r2SCAN gives a neutral Po interstitial (Po<sub>i</sub>) in SrPtPoO<sub>6</sub> (P312) (27-atom cell, chemical potentials of the pure elements) an E<sub>form</sub> of 2.29 eV.